MACE-MPA-0 (machine-learned potential) gives Mg2CdHg3O6 (C2/m) (remark: without LO-TO splitting) a highest-frequency Γ mode without LO–TO splitting of 636 cm^-1.
PBEsol gives cubic Sr₂NiO₄ (Fd3̄m) a magnetic moment of 0.6 μ_B/atom.
rev-vdW-DF2 gives triclinic AlTeF (P1̄) an average volume per atom of 23 Å³/atom.
r2SCAN gives BaBi2Sc2O7 (R32) an average volume per atom of 20 Å³/atom.
vdW-DF-C09 predicts that MgO2 (Pa-3) (remark: doubtful) has an electron effective mass of 1.98 m_e.
PBEsol predicts that Ti3MoMn4 (Fmmm) has an average volume per atom of 13 Å³/atom.
EV93 gives trigonal Pb₅MgSe₃Te₃ (P3m1) a directionally averaged hole effective mass (harmonic mean) of 0.168 m_e.
PET-OMat-S (machine-learned potential) predicts that trigonal Sr₃Mg₂Ag₂Bi₄ (P3̄m1) (-2.4% biaxial strain in the (0001) plane) has an energy difference ΔE with respect to the unstrained lattice of 10.48 meV per atom and a direction-averaged in-plane stress σip (positive for tension) of -2.243 GPa.